compound & system & method & net spin on the atom (in its Voronoi cell) [electrons] \\
\hline
c-Si & Au$_{\mathrm{Si}}$-H$_{\mathrm{i}}$ pair, charge +1, spin 1/2, about C1 symmetry, nucleus: Si with 4 Si at 2.34 to 2.36 Å, 6.05 Å from the atom with the most spin & r2SCAN on HSE06 geometries & 0.036 \\